Relaxed structures from a DFT study of the C vacancy at the Lomer edge dislocation in C (Fd-3m)

They can include metastable forms and reference structures, such as a clean host or a free molecule. Learned potentials proposed many of the starting structures, and made any amorphous part.

The defect in the dipole's cell (C559, charge +2), relaxed in r2SCAN:
559
Lattice="12.608 -12.6352 -1.2587 12.6073 12.6352 1.2585 0 0 10.0687" pbc="T T T"
C 12.619 -11.264 0.003
C 13.99 -10.373 0.001
C 11.485 -10.321 0.003
C 12.912 -7.662 0.001
C 15.447 -7.688 0
C 7.975 -7.57 0
C 10.436 -7.629 0
C 11.687 -6.756 0
C 14.192 -6.768 0
C 16.752 -6.787 0
C 6.722 -6.736 -0.001
C 9.223 -6.741 0
C 5.482 -4.232 0
C 7.962 -4.232 -0.001
C 10.396 -4.133 0
C 12.863 -4.069 -0.001
C 15.412 -4.034 -0.002
C 18.03 -3.986 -0.01
C 20.629 -3.986 -0.01
C 6.722 -3.435 0
C 4.311 -3.305 0
C 9.132 -3.305 -0.001
C 11.554 -3.189 0
C 14.058 -3.146 0
C 16.647 -3.088 0.002
C 22.012 -3.088 0.002
C 5.923 -0.85 -0.001
C 7.52 -0.85 -0.001
C 0.995 -0.469 0.001
C 3.501 -0.546 0
C 9.942 -0.546 0
C 12.449 -0.469 0.001
C 14.972 -0.414 0.003
C 23.686 -0.414 0.003
C 17.599 -0.321 -0.007
C 21.062 -0.32 -0.007
C 19.329 -3.133 0.053
C 19.329 -2.089 1.194
C 17.762 -1.2 1.242
C 20.897 -1.2 1.242
C 12.474 -12.157 1.259
C 14.07 -9.481 1.259
C 11.566 -9.436 1.26
C 12.872 -8.558 1.259
C 15.415 -8.6 1.259
C 10.401 -8.5 1.258
C 6.722 -5.902 1.258
C 9.222 -5.895 1.258
C 11.686 -5.874 1.258
C 14.19 -5.861 1.258
C 16.75 -5.859 1.258
C 19.33 -5.859 1.26
C 5.469 -5.068 1.258
C 7.975 -5.068 1.258
C 10.434 -5.002 1.258
C 12.907 -4.965 1.258
C 15.445 -4.946 1.258
C 18.032 -4.926 1.266
C 6.722 -2.626 1.258
C 4.378 -2.439 1.258
C 9.066 -2.439 1.258
C 11.463 -2.297 1.258
C 13.972 -2.252 1.258
C 16.578 -2.188 1.255
C 22.081 -2.188 1.255
C 5.637 -1.676 1.258
C 7.807 -1.676 1.258
C 3.318 -1.433 1.258
C 10.126 -1.433 1.258
C 12.597 -1.357 1.259
C 15.127 -1.305 1.258
C 23.531 -1.305 1.259
C 5.171 1.188 1.258
C 8.273 1.188 1.258
C 2.54 1.313 1.259
C 10.903 1.313 1.259
C 13.433 1.371 1.262
C 15.902 1.45 1.263
C 22.757 1.45 1.263
C 18.239 1.669 1.254
C 20.419 1.669 1.254
C 6.721 2.071 1.258
C 3.979 2.185 1.259
C 9.464 2.185 1.259
C 12.061 2.262 1.26
C 14.566 2.315 1.262
C 16.979 2.44 1.257
C 21.679 2.44 1.256
C 19.329 2.618 1.254
C 5.427 4.899 1.259
C 8.017 4.899 1.259
C 10.604 4.947 1.259
C 13.14 4.974 1.259
C 15.614 5.006 1.259
C 18.076 5.065 1.258
C 6.722 5.835 1.259
C 9.299 5.848 1.259
C 11.859 5.867 1.258
C 14.364 5.879 1.258
C 16.828 5.894 1.258
C 15.654 8.503 1.258
C 10.639 8.602 1.256
C 13.188 8.566 1.258
C 14.497 9.446 1.258
C 11.993 9.49 1.259
C 12.612 -11.27 2.516
C 13.985 -10.377 2.516
C 11.475 -10.332 2.516
C 12.911 -7.662 2.516
C 15.447 -7.688 2.517
C 7.975 -7.571 2.516
C 10.436 -7.63 2.516
C 11.687 -6.757 2.516
C 14.192 -6.768 2.516
C 16.752 -6.786 2.518
C 6.722 -6.737 2.517
C 9.222 -6.742 2.516
C 5.481 -4.232 2.517
C 7.962 -4.232 2.517
C 10.397 -4.132 2.517
C 12.864 -4.069 2.516
C 15.411 -4.033 2.516
C 18.017 -3.978 2.514
C 20.642 -3.978 2.514
C 6.722 -3.435 2.517
C 4.31 -3.305 2.517
C 9.133 -3.305 2.517
C 11.555 -3.19 2.517
C 14.061 -3.147 2.517
C 16.647 -3.091 2.516
C 22.012 -3.091 2.516
C 19.33 -3.019 2.511
C 5.923 -0.849 2.517
C 7.52 -0.85 2.517
C 0.987 -0.47 2.517
C 3.498 -0.546 2.517
C 9.945 -0.546 2.517
C 12.457 -0.471 2.517
C 14.992 -0.422 2.516
C 23.667 -0.422 2.516
C 17.608 -0.317 2.51
C 21.051 -0.317 2.51
C 5.001 0.31 2.517
C 8.442 0.31 2.517
C 2.397 0.427 2.517
C 11.046 0.427 2.517
C 13.578 0.479 2.517
C 16.091 0.549 2.515
C 22.567 0.55 2.515
C 18.529 0.842 2.513
C 20.13 0.842 2.513
C 6.722 2.995 2.517
C 4.044 3.088 2.517
C 9.4 3.088 2.517
C 11.981 3.154 2.518
C 14.486 3.199 2.519
C 16.915 3.304 2.517
C 21.743 3.304 2.517
C 19.329 3.428 2.515
C 5.41 3.967 2.517
C 8.033 3.967 2.517
C 10.636 4.035 2.517
C 13.179 4.078 2.518
C 15.65 4.135 2.517
C 18.088 4.228 2.516
C 20.57 4.228 2.516
C 16.829 6.741 2.517
C 9.301 6.776 2.517
C 11.861 6.775 2.516
C 14.365 6.761 2.517
C 15.617 7.633 2.517
C 8.02 7.71 2.525
C 10.606 7.69 2.517
C 13.144 7.67 2.517
C 14.588 10.338 2.517
C 12.079 10.383 2.517
C 13.454 11.278 2.518
C 12.473 -12.157 3.774
C 14.069 -9.481 3.773
C 11.565 -9.436 3.772
C 12.872 -8.558 3.773
C 15.415 -8.6 3.774
C 10.401 -8.5 3.775
C 6.722 -5.902 3.775
C 9.222 -5.894 3.775
C 11.686 -5.874 3.775
C 14.19 -5.861 3.775
C 16.752 -5.856 3.775
C 19.329 -5.853 3.775
C 5.469 -5.068 3.775
C 7.975 -5.068 3.775
C 10.434 -5.002 3.775
C 12.907 -4.965 3.775
C 15.445 -4.946 3.775
C 18.034 -4.912 3.775
C 6.722 -2.626 3.775
C 4.377 -2.439 3.775
C 9.066 -2.439 3.775
C 11.465 -2.297 3.775
C 13.975 -2.252 3.775
C 16.582 -2.186 3.775
C 22.077 -2.186 3.775
C 19.33 -2.072 3.775
C 5.637 -1.676 3.775
C 7.807 -1.676 3.775
C 3.316 -1.434 3.775
C 10.127 -1.434 3.775
C 12.6 -1.358 3.775
C 15.135 -1.308 3.775
C 23.524 -1.308 3.775
C 17.774 -1.194 3.775
C 20.885 -1.194 3.775
C 5.17 1.187 3.775
C 8.274 1.187 3.775
C 2.537 1.312 3.775
C 10.906 1.312 3.775
C 13.439 1.365 3.775
C 15.916 1.436 3.775
C 22.743 1.436 3.775
C 18.241 1.669 3.775
C 20.417 1.67 3.775
C 6.721 2.071 3.775
C 3.977 2.184 3.775
C 9.466 2.184 3.775
C 12.066 2.258 3.775
C 14.576 2.303 3.775
C 16.982 2.437 3.775
C 21.677 2.436 3.775
C 19.329 2.618 3.775
C 5.426 4.901 3.776
C 8.017 4.901 3.776
C 10.604 4.947 3.775
C 13.14 4.973 3.775
C 15.615 5.005 3.775
C 18.076 5.064 3.775
C 6.722 5.838 3.777
C 9.299 5.849 3.776
C 11.859 5.867 3.775
C 14.364 5.879 3.775
C 16.829 5.893 3.775
C 15.654 8.503 3.775
C 10.64 8.602 3.775
C 13.187 8.566 3.775
C 14.495 9.445 3.775
C 11.99 9.488 3.775
C 12.618 -11.264 5.03
C 13.99 -10.373 5.031
C 11.486 -10.321 5.029
C 12.912 -7.661 5.032
C 15.447 -7.688 5.032
C 7.975 -7.57 5.033
C 10.437 -7.629 5.033
C 11.687 -6.756 5.033
C 14.192 -6.768 5.033
C 16.752 -6.786 5.032
C 6.722 -6.736 5.034
C 9.223 -6.741 5.033
C 5.481 -4.232 5.033
C 7.962 -4.232 5.033
C 10.397 -4.132 5.033
C 12.864 -4.069 5.033
C 15.411 -4.033 5.034
C 18.017 -3.978 5.036
C 20.642 -3.978 5.036
C 6.722 -3.434 5.033
C 4.31 -3.305 5.033
C 9.133 -3.305 5.033
C 11.555 -3.19 5.033
C 14.061 -3.147 5.033
C 16.647 -3.091 5.034
C 22.012 -3.091 5.034
C 19.33 -3.019 5.038
C 5.923 -0.85 5.033
C 7.52 -0.85 5.033
C 0.986 -0.471 5.033
C 3.498 -0.546 5.033
C 9.945 -0.546 5.033
C 12.457 -0.471 5.033
C 14.991 -0.422 5.033
C 23.667 -0.422 5.033
C 17.608 -0.317 5.04
C 21.051 -0.317 5.04
C 5.001 0.31 5.033
C 8.442 0.31 5.033
C 2.397 0.427 5.033
C 11.046 0.427 5.033
C 13.578 0.479 5.033
C 16.091 0.55 5.035
C 22.567 0.549 5.035
C 18.528 0.842 5.037
C 20.13 0.842 5.037
C 6.721 2.995 5.033
C 4.043 3.088 5.033
C 9.4 3.088 5.033
C 11.981 3.154 5.032
C 14.485 3.2 5.031
C 16.915 3.304 5.033
C 21.743 3.304 5.033
C 19.329 3.428 5.035
C 5.41 3.967 5.033
C 8.033 3.967 5.033
C 10.636 4.035 5.033
C 13.179 4.078 5.032
C 15.65 4.135 5.033
C 18.088 4.228 5.034
C 20.57 4.228 5.034
C 16.829 6.741 5.033
C 9.299 6.78 5.033
C 11.861 6.775 5.033
C 14.365 6.762 5.033
C 15.617 7.633 5.033
C 8.017 7.723 5.034
C 10.606 7.689 5.034
C 13.144 7.67 5.033
C 14.586 10.338 5.034
C 12.075 10.383 5.034
C 13.451 11.277 5.034
C 12.499 -12.14 6.289
C 14.07 -9.48 6.291
C 11.569 -9.432 6.29
C 12.874 -8.554 6.291
C 15.416 -8.599 6.291
C 10.402 -8.497 6.292
C 6.722 -5.901 6.292
C 9.222 -5.894 6.292
C 11.686 -5.874 6.292
C 14.19 -5.861 6.292
C 16.75 -5.859 6.292
C 19.33 -5.859 6.29
C 5.469 -5.067 6.292
C 7.975 -5.067 6.292
C 10.434 -5.002 6.292
C 12.907 -4.965 6.292
C 15.445 -4.946 6.292
C 18.032 -4.926 6.284
C 6.722 -2.626 6.292
C 4.378 -2.439 6.292
C 9.066 -2.439 6.292
C 11.463 -2.297 6.292
C 13.972 -2.252 6.292
C 16.578 -2.188 6.295
C 22.081 -2.188 6.295
C 5.637 -1.676 6.292
C 7.806 -1.676 6.292
C 3.318 -1.434 6.292
C 10.126 -1.433 6.292
C 12.597 -1.357 6.291
C 15.127 -1.305 6.291
C 23.531 -1.305 6.291
C 17.761 -1.199 6.308
C 20.897 -1.2 6.307
C 5.17 1.188 6.292
C 8.273 1.188 6.292
C 2.54 1.313 6.291
C 10.903 1.313 6.291
C 13.432 1.372 6.288
C 22.756 1.45 6.286
C 15.902 1.45 6.286
C 18.239 1.669 6.296
C 20.419 1.669 6.296
C 6.721 2.071 6.292
C 3.979 2.185 6.291
C 9.464 2.185 6.291
C 12.061 2.262 6.29
C 14.566 2.315 6.288
C 16.979 2.44 6.293
C 21.679 2.44 6.293
C 19.329 2.618 6.296
C 5.426 4.9 6.291
C 8.017 4.9 6.291
C 10.604 4.947 6.291
C 13.139 4.974 6.291
C 15.614 5.006 6.291
C 18.076 5.065 6.292
C 6.722 5.838 6.29
C 9.299 5.849 6.29
C 11.859 5.867 6.291
C 14.364 5.879 6.292
C 16.828 5.894 6.292
C 15.654 8.503 6.292
C 10.64 8.602 6.292
C 13.187 8.566 6.292
C 14.495 9.445 6.292
C 11.99 9.488 6.292
C 19.33 -2.089 6.356
C 14.058 -3.146 7.55
C 16.647 -3.088 7.548
C 19.33 -3.133 7.497
C 22.012 -3.088 7.548
C 0.995 -0.469 7.55
C 12.449 -0.469 7.549
C 14.972 -0.414 7.547
C 23.686 -0.414 7.547
C 2.404 0.431 7.55
C 11.039 0.431 7.55
C 13.553 0.495 7.547
C 16.018 0.601 7.547
C 22.641 0.6 7.547
C 11.981 3.155 7.549
C 14.482 3.204 7.548
C 10.635 4.036 7.55
C 13.177 4.081 7.549
C 8.02 7.709 7.542
C 13.454 11.278 7.55
C 12.619 -11.263 7.551
C 13.994 -10.37 7.551
C 11.494 -10.311 7.551
C 12.912 -7.661 7.551
C 15.447 -7.688 7.551
C 7.976 -7.569 7.551
C 10.437 -7.629 7.551
C 11.688 -6.755 7.551
C 14.192 -6.768 7.551
C 16.753 -6.787 7.55
C 6.722 -6.736 7.551
C 9.223 -6.74 7.551
C 5.482 -4.232 7.551
C 7.962 -4.232 7.551
C 10.396 -4.133 7.551
C 12.863 -4.069 7.551
C 15.412 -4.034 7.552
C 18.03 -3.986 7.56
C 20.629 -3.986 7.56
C 6.722 -3.434 7.551
C 4.311 -3.305 7.551
C 9.133 -3.305 7.55
C 11.554 -3.189 7.55
C 5.923 -0.85 7.551
C 7.52 -0.85 7.551
C 3.501 -0.546 7.55
C 9.942 -0.546 7.55
C 17.597 -0.32 7.557
C 21.06 -0.321 7.557
C 5.003 0.311 7.55
C 8.44 0.311 7.55
C 18.52 0.844 7.56
C 20.138 0.843 7.56
C 6.721 2.995 7.55
C 4.043 3.088 7.55
C 9.4 3.088 7.55
C 16.913 3.308 7.55
C 21.745 3.307 7.55
C 19.329 3.431 7.551
C 5.41 3.967 7.55
C 8.033 3.967 7.55
C 15.649 4.138 7.55
C 18.088 4.231 7.551
C 20.57 4.231 7.551
C 16.829 6.741 7.55
C 9.301 6.776 7.55
C 11.861 6.775 7.551
C 14.365 6.762 7.55
C 15.617 7.633 7.55
C 10.606 7.689 7.551
C 13.144 7.67 7.55
C 14.588 10.338 7.55
C 12.079 10.383 7.551
C 12.499 -12.14 8.813
C 14.07 -9.48 8.811
C 11.569 -9.432 8.812
C 12.874 -8.554 8.81
C 15.416 -8.599 8.81
C 10.402 -8.497 8.81
C 6.722 -5.901 8.81
C 9.222 -5.894 8.81
C 11.686 -5.874 8.81
C 14.19 -5.861 8.81
C 16.752 -5.86 8.809
C 19.33 -5.864 8.809
C 5.469 -5.067 8.809
C 7.975 -5.067 8.809
C 10.434 -5.002 8.809
C 12.907 -4.965 8.809
C 15.446 -4.947 8.809
C 18.034 -4.928 8.809
C 6.722 -2.627 8.809
C 4.379 -2.44 8.809
C 9.064 -2.44 8.809
C 11.457 -2.298 8.809
C 13.957 -2.254 8.809
C 16.58 -2.199 8.809
C 22.079 -2.198 8.809
C 5.638 -1.676 8.809
C 7.806 -1.676 8.809
C 3.322 -1.432 8.809
C 10.122 -1.432 8.809
C 12.58 -1.35 8.809
C 15.051 -1.262 8.809
C 23.607 -1.262 8.809
C 17.446 -1.044 8.809
C 21.211 -1.045 8.809
C 5.17 1.187 8.809
C 8.273 1.187 8.809
C 2.54 1.312 8.809
C 10.904 1.312 8.809
C 13.432 1.372 8.809
C 15.893 1.457 8.809
C 22.765 1.456 8.809
C 18.238 1.673 8.809
C 20.42 1.673 8.809
C 6.721 2.072 8.809
C 3.98 2.186 8.809
C 9.463 2.186 8.809
C 12.058 2.266 8.809
C 14.557 2.324 8.809
C 16.976 2.445 8.809
C 21.682 2.445 8.809
C 19.329 2.623 8.809
C 5.427 4.899 8.809
C 8.016 4.899 8.809
C 10.604 4.947 8.809
C 13.139 4.974 8.809
C 15.614 5.007 8.809
C 18.076 5.066 8.809
C 6.722 5.836 8.808
C 9.299 5.848 8.809
C 11.859 5.868 8.809
C 14.363 5.88 8.809
C 16.828 5.895 8.809
C 15.654 8.503 8.809
C 10.639 8.601 8.811
C 13.188 8.566 8.809
C 14.497 9.446 8.809
C 11.993 9.49 8.808
C 5.003 0.311 10.068
C 8.44 0.311 10.068
C 2.404 0.431 10.069
C 11.039 0.431 10.069
C 13.552 0.495 10.071
C 16.017 0.601 10.072
C 22.64 0.6 10.072
C 18.521 0.843 10.058
C 20.138 0.843 10.058
C 6.722 2.994 10.068
C 4.043 3.088 10.068
C 9.4 3.088 10.068
C 11.981 3.155 10.069
C 14.482 3.204 10.07
C 16.913 3.308 10.068
C 21.745 3.307 10.068
C 19.329 3.431 10.067
C 5.41 3.967 10.068
C 8.033 3.967 10.068
C 10.635 4.036 10.068
C 13.177 4.081 10.069
C 15.649 4.138 10.068
C 18.088 4.231 10.068
C 20.57 4.231 10.068
C 16.829 6.741 10.068
C 9.299 6.775 10.068
C 11.861 6.774 10.068
C 14.365 6.762 10.068
C 15.617 7.633 10.068
C 8.017 7.707 10.068
C 10.605 7.689 10.068
C 13.144 7.67 10.068
C 14.594 10.338 10.068
C 12.094 10.381 10.068
C 13.47 11.285 10.068
